{"formula": "cubic Sr2TiSnO6", "sg": "Fm-3m, No. 225", "xc": "PET-MAD-S 1.6 (machine-learned potential)", "remark": "doubtful: the cell and its end members may not have kept one structure", "energy of mixing from SrTiO3 and SrSnO3 in the Pm-3m structure [meV/atom]": -4.899}